According to DFT-LDA, Hf6Sc2In in Immm (remark: doubtful: it includes the strain energy of another functional's geometry) has an energy of mixing from Sc8In and Hf8In in the I4/mmm structure of 16.49 meV/atom.